First-principles data

r2SCAN ΔSCF predicts that an In atom (neighbours O at 2.11, 2.21, 2.22 and 2.23 Å; H at 1.80 Å; nearest metal In at 3.29 Å; 1.8 Å from the defect) at interstitial H (charge -1; as H on metal; nearest metals In at 1.8 Å, In at 3.1 Å, In at 3.4 Å, In at 3.5 Å and In at 3.5 Å) in non-crystalline In–Ga–Zn oxide with [In]:[Ga]:[Zn] = 4:1:1 (remark: not checked against measurements; a learned potential made the glass; usually not the lowest form at this charge; without the cell's charged background, about 0.2 eV higher per unit of positive charge) has an In 3d XPS binding energy shift vs. the mean over In atoms in the defect-free film of -0.28 eV.
r2SCAN ΔSCF predicts that an In atom (neighbours O at 2.10, 2.11, 2.20 and 2.21 Å; H at 1.83 Å; nearest metal Zn at 3.18 Å; 1.83 Å from the defect) at two interstitial H from a split H2 (charge 0; as one H on metal and a hydroxyl; the metals nearest to either H are In at 1.8 Å, Zn at 2.3 Å, Zn at 2.4 Å, In at 2.8 Å and In at 2.8 Å) in amorphous In-Zn-O with In:Zn = 5:1 (remark: not checked against measurements; a learned potential made the glass) has an In 3d XPS binding energy shift vs. the mean over In atoms in the defect-free film of -0.38 eV.
r2SCAN ΔSCF predicts that an In atom (with a share of the trapped electrons; neighbours O at 2.19, 2.22, 2.26 and 2.27 Å; nearest metal In at 2.85 Å; 2.15 Å from the defect) at an O vacancy (charge 0; the missing O was bonded to 3 In and 1 Zn; nearest metals In at 2.0 Å, In at 2.1 Å, In at 2.5 Å, Zn at 2.8 Å and In at 3.0 Å) in amorphous In-Zn-O with In:Zn = 2:1 (remark: not checked against measurements; a learned potential made the glass; it may ionize in a larger cell) has an In 3d XPS binding energy shift vs. the mean over In atoms in the defect-free film of -0.27 eV.
LAK ΔSCF on r2SCAN geometries gives an In atom (neighbours O at 2.08, 2.11, 2.24, 2.26, 2.27 and 2.29 Å; nearest metal In at 3.07 Å; 2.6 Å from the defect) at interstitial H (charge +1; as a hydroxyl; nearest metals In at 2.4 Å, Zn at 2.5 Å, In at 2.6 Å, In at 2.7 Å and In at 3.0 Å) in amorphous In-Ga-Zn oxide (In:Ga:Zn = 5:1:6) (remark: not checked against measurements; a learned potential made the glass; without the cell's charged background, about 0.2 eV higher per unit of positive charge) an In 3d XPS binding energy shift vs. the mean over In atoms in the defect-free film of 0.31 eV.
PBEsol ΔSCF on HSE06 geometries gives an In atom (bonded to 3 O at 2.00 to 2.27 Å and 1 N at 2.09 Å; bonded to the added N; 0.1 Å into the amorphous SiO2 from the interface) at an O vacancy with added N (charge -1; 1.3 Å into the amorphous InGaZnO4 from the interface) in a stack of a-SiO2/a-InGaZnO4 stack (remark: atoms' shifts narrowly missed their lab check; one small model of the interface; includes this model's interface dipole) an In 3d XPS peak shift toward higher binding energy from the average position inside the amorphous InGaZnO4 before the defect is introduced of -0.39 eV, an indium 3d chemical shift excluding final-state screening, referred to the average photoemission line inside the amorphous InGaZnO4 film without the defect of -0.51 eV and a final-state relaxation component of the indium 3d photoemission shift from the average line inside the amorphous InGaZnO4 before the defect is introduced of 0.12 eV.
LAK ΔSCF on r2SCAN geometries gives the metal atom (of those within 4 Å) whose 1s level changes most at an O vacancy (charge +2) in amorphous InGaZnO4 (remark: not checked against measurements; a learned potential made the glass; without the cell's charged background, about 0.2 eV higher per unit of positive charge; some sites include a lasting rearrangement of the glass) an In 3d ⟨ΔE_b⟩ over 24 In sites (zero at the mean In binding energy of the film without defects) of 0.41 eV, a minimum In 3d core-level binding-energy shift over 24 In sites (relative to the In mean in the defect-free film) of -0.18 eV and an In 3d binding energy minus its mean over In atoms in the defect-free film, highest of 24 sites where the atom in question is In of 0.89 eV.
LAK ΔSCF on r2SCAN geometries predicts that an In atom (with a share of the trapped electrons; neighbours O at 2.12, 2.13, 2.19 and 2.38 Å; nearest metal In at 2.77 Å; 4.03 Å from the defect) at interstitial H (charge -1; as a hydroxyl; nearest metals In at 2.7 Å, In at 2.8 Å, In at 2.9 Å, In at 3.2 Å and In at 3.7 Å) in amorphous In2O3 (remark: not checked against measurements; a learned potential made the glass; metals trap two of the electrons, and in HSE06 such forms are almost never as stable as charge +1; without the cell's charged background, about 0.2 eV higher per unit of positive charge) has an In 3d XPS binding energy shift vs. the mean over In atoms in the defect-free film of -0.11 eV.
HSE06 ΔSCF on r2SCAN geometries predicts that a metal with a share of the trapped electrons at an O vacancy holding one H (charge -1; with two electrons trapped on metals) in amorphous In-Ga-Zn oxide (In:Ga:Zn = 2:1:3) (remark: not checked against measurements; a learned potential made the glass; without the cell's charged background, about 0.2 eV higher per unit of positive charge; most sites may ionize in a larger cell; some sites aren't minima in HSE06; some sites include a lasting rearrangement of the glass; most sites are probably less stable than at charge +1) has an In 3d ⟨ΔE_b⟩ over 27 In sites (zero at the mean In binding energy of the film without defects) of -0.46 eV, a minimum In 3d core-level binding-energy shift over 27 In sites (relative to the In mean in the defect-free film) of -1.33 eV, an In 3d binding energy minus its mean over In atoms in the defect-free film, highest of 27 sites where the atom in question is In of 0.09 eV, a mean In 3d binding energy of the 4 sites bound to 3 O minus that of all In atoms in the defect-free film of -0.38 eV, a mean In 3d binding energy of the 16 sites bound to 4 O minus that of all In atoms in the defect-free film of -0.45 eV and a mean In 3d binding energy of the 4 sites bound to 5 O minus that of all In atoms in the defect-free film of -0.72 eV.